First-principles data

When LiInSe$_{2}$ [I4/mcm] is calculated with DFT-r2SCAN, the calculated electronic band gap is 1.8 eV. Experiment gives LiInSe2 (orthorhombic, Pna21) a band gap of 2.86 eV (direct).